At the optB88-vdW level, I2 Pb2 Te1 [R-3m] shows a heat of formation of -0.80 eV atom⁻¹. At the HSE06 level, Al2 Ca1 O4 [P21/m] (uniaxial strain ∥ [100]: +2.4%) shows a calculated lowest direct band-gap energy E_dir of 6.844 eV.